Calculated properties

α-alumina [R-3c, no. 167], (La(Al)–Si(Al)) defect complex, ground-state configuration in each charge state / hybrid DFT (HSE06) (remark: not checked against measurements) / relaxation volume (charge +1, Fermi level at the valence band top) 14.7 Å³ / relaxation volume (charge +1, Fermi level at the conduction band bottom) 22.9 Å³ / slope of the formation energy with tensile biaxial strain in the (001) plane (charge +1, Fermi level at the valence band top) -427 meV/% / slope of the formation energy with tensile strain under uniaxial stress along [100] (charge +1, Fermi level at the valence band top) -150 meV/%
addition of one C2H4NO2⁻ ligand to [Al(C2H4NO2)2(H2O)2]⁺ in water to form neutral [Al(C2H4NO2)3] with loss of 2 H2O, ligand, in any protonation state: glycinate / ωB97M-V/SMD//B3LYP-D4 with 12 explicit outer waters plus a DLPNO-CCSD(T) correction found without them (remark: the same calculation in ωB97M-V/SMD missed its lab check; the method's mean absolute error on like measurements is 2.3 log units) / log10 of the binding constant at 25 °C 3.8
monoclinic P21/c HfO2 co-doped with Mg (6.25%) and W (6.25%) on the cation sublattice, zero external stress, random alloy modelled by one Hf28Mg2W2O64 SQS / DFT (LDA) (remark: not checked against measurements) / energy relative to the polar Pca21 phase -44.1 meV per formula unit
Ta diffusion along the coincidence interface of Mo(110) with Ti-terminated TiN(111), matched at 14:13 surface cells, rotated by 0.8°, TiN strained by 0.2% and -2.7% / DFT (PBEsol) (remark: the same calculation in r2SCAN missed its lab check; an idealized interface) / energy of the substitutional Ta above the most stable state of Ta there 0.00 eV / energy of the pair of substitutional Ta and a vacancy on Mo sites above the most stable state of Ta there 2.82 eV
β-Si3N4(0001) surface with 6.0 NH2/nm² and 6.0 NH/nm², reaction N-Ta(NtBu)(NEt2)2* + N2H4 → N-Ta(NtBu)(NEt2)(NHNH2)* + HNEt2 (co-reactant's ligand exchange; following N-H* + Ta(NtBu)(NEt2)3 → N-Ta(NtBu)(NEt2)2* + HNEt2; the grafted Ta is bonded to one NH of the surface), simulation cell of area 1.50 nm² / HSE06-D3(BJ)//r²SCAN+rVV10 (remark: not checked against measurements; includes a rearrangement after desorption) / desorption energy of the gaseous product -0.39 eV
non-crystalline In–Ga–Zn oxide with [In]:[Ga]:[Zn] = 3:1:1, O atom (neighbours Ga at 1.88 Å (which has 4 O), Ga at 2.09 Å (5 O), In at 2.15 Å (5 O)), non-defective cell, melt-quench realization 6, spectrum broadened by 1 eV, photon energies calibrated using the experimental ZnO peak / r²SCAN with a full core hole (remark: such values missed their lab check; a learned potential made the glass) / onset of the O K-edge absorption (where the cross-section reaches 0.25 Mb) 531.61 eV / centroid of the O K-edge absorption (over 528 to 548 eV) 538.40 eV / peak energy of the O K-edge absorption (1st of 3 peaks) 533.9 eV / peak energy of the O K-edge absorption (2nd of 3 peaks) 538.6 eV / peak energy of the O K-edge absorption (3rd of 3 peaks) 546.4 eV
Si-terminated tetragonal WSi2(112) with Pd substituted for one first-layer Si atom / r²SCAN+rVV10 on rescaled rev-vdW-DF2 geometries (remark: the same calculation in rev-vdW-DF2 missed its lab check on pure metals; metastable, as the impurity lies lower away from the site) / substitution energy (Pd taken from solid Pd, Si returned to solid Si) 0.26 eV / segregation energy (from the like site 4.4 Å deep, negative if this site is favored) -1.94 eV
α-cristobalite SiO2(101) with 4.9 single Si-OH groups per nm², reaction O-Co(C5H5)* + NH3 → O-Co(NH2)* + CpH (co-reactant's ligand exchange; following O-H* + CoCp2 → O-Co(C5H5)* + CpH; the grafted Co is bonded to one O and one OH of the surface), surface supercell of 1.63 nm² / ωB97M-V//r²SCAN+rVV10 (remark: r2SCAN+rVV10 missed its lab check on barriers; a spin crossing wasn't calculated; the reference surface isn't in its lowest form) / activation barrier (from the adsorbed state) 2.04 eV / reverse barrier (from the adsorbed products) 0.30 eV / overall barrier (largest rise from any state to a later one, desorption included) 2.23 eV
non-crystalline In–Ga–Zn oxide with [In]:[Ga]:[Zn] = 3:1:2, Zn atom (neighbours O at 1.95, 1.96 and 1.96 Å; nearest metal Ga at 2.89 Å; 1.72 Å from the defect) at an O vacancy with one H 3.6 Å away (charge 0; as H on metal; the missing O was bonded to 3 In and 1 Ga; the metals nearest to the vacant site are Zn at 1.7 Å, Ga at 1.8 Å, In at 2.5 Å, Zn at 2.9 Å and Zn at 3.5 Å) / HSE06 on r²SCAN geometries (remark: not checked against measurements; a learned potential made the glass; the isotropic part lacks core polarization; this form is never the stable one in HSE06) / isotropic ⁶⁷Zn hyperfine coupling 164 MHz / principal ⁶⁷Zn hyperfine value (smallest in size) 155 MHz / principal ⁶⁷Zn hyperfine value (middle in size) 156 MHz / principal ⁶⁷Zn hyperfine value (largest in size) 181 MHz
B4 zinc oxide, (Ag(Zn)–N(O)) defect complex, charge -1, spin 1/2, about C3v symmetry, nucleus: Zn with 1 N at 1.92 Å and 3 O at 1.99 to 2.02 Å, 1.92 Å from the atom with the most spin, mean of 3 alike / PBEsol on HSE06 geometries (remark: the isotropic part lacks core polarization) / isotropic ⁶⁷Zn hyperfine coupling a -15.2 MHz / axial ⁶⁷Zn hyperfine coupling b (A∥ = a + 2b) -2.30 MHz
wurtzite gallium nitride, (B(Ga)–O(N)) defect complex, charge +1, Cs symmetry, local vibrational mode: the highest of 10 / RPBE at r²SCAN's lattice / harmonic wavenumber 947 cm-1
gaseous SnCl2(OH)2, name: dichlorodihydroxotin / binary-encounter-Bethe (BEB) theory on G0W0 levels//ωB97X-D3(BJ) (remark: not checked against measurements) / total electron-impact ionization cross section at 15 eV 1.30 Å² / total electron-impact ionization cross section at 20 eV 4.34 Å² / total electron-impact ionization cross section at 30 eV 8.72 Å² / total electron-impact ionization cross section at 50 eV 12.5 Å² / total electron-impact ionization cross section at 70 eV 13.4 Å² / total electron-impact ionization cross section at 100 eV 13.2 Å²
gallium arsenide (GaAs) [F-43m, no. 216], ordered alloy with N substituting for 1 of 8 As atoms, neutral Ga8As7N supercell, space group F-43m, uniaxial tension along [111], all other stress components relaxed / DFT (r2SCAN) (remark: the structure may change to another form before the highest stress) / strain energy (at 6.6% tensile strain) 32.2 meV/atom / strain energy (at 9.1% tensile strain) 49.0 meV/atom / strain energy (at 11.6% tensile strain) 71.7 meV/atom / strain energy (at 14.1% tensile strain) 99.5 meV/atom / strain energy (at 16.6% tensile strain) 131.2 meV/atom / strain energy (at 19.1% tensile strain) 165.0 meV/atom
ZrCp(NMe2)3 adsorbed on hydroxylated monoclinic HfO2(001), with 7.6 bridging OH per nm², coverage 0.95 per nm², reacted: ZrC11H24N3 (with H from the surface, on Hf and O), 3 Zr-C bonds opened / RPBE-D3//r²SCAN+rVV10 (remark: not checked against measurements; other products may be lower) / reactive adsorption energy from the gas (negative if exothermic) -1.54 eV
amorphous In-Zn mixed oxide with a molar In-to-Zn ratio of 1:5, O atom (bonded to 4 Zn at 1.97 to 2.04 Å), quenched structure 6, no defects / HSE06 on r²SCAN geometries (remark: such values missed their lab check; a learned potential made the glass) / quadrupole coupling C_Q of ¹⁷O 2.80 MHz
4H-SiC [P63mc], vanadium (V, which isn't a vacancy) on Si's site next to interstitial H, on the quasi-cubic site of Si, net spin 1 μB at charge -1 and 2 μB at charge -2 / DFT (r2SCAN) (remark: this method missed its lab check) / transition level above valence band (-1/-2) 2.25 eV / transition level below conduction band (-1/-2) 0.36 eV